DFT results

With r2SCAN meta-GGA, we obtain for Sc₄N₂O₃ in C2/m a formation energy of -2.93 eV per atom.
Calculations on Au₈Pd in I4/mmm with r2SCAN meta-GGA yield a formation energy of -0.05 eV per atom.
Calculations on VTi₂CN₂ in I4/mmm with TM (remark: doubtful: it includes the strain energy of another functional's geometry) yield a formation energy of -1.39 eV per atom.
Calculations on BiZnSrSb in I4/mmm with PET-OMat-S (machine-learned potential) yield a formation energy of -0.51 eV per atom.